Calculated properties

[LDA on r2SCAN+rVV10 geometries] freestanding ZrO2 membrane with (001) faces and 6 cation layers, derived from the polar oIII polymorph (Pca2_1), Ps ∥ c, 1×2, 2 OH⁻ added on the face the polarization points toward and 2 H⁺ on the opposite face, 1 Nb for Zr with 1 N for O per 53 Å² cell, dopants in the middle of the film (remark: not checked against measurements): Nb incorporation energy from monoclinic NbON with monoclinic ZrO2 formed = 0.592 eV per Nb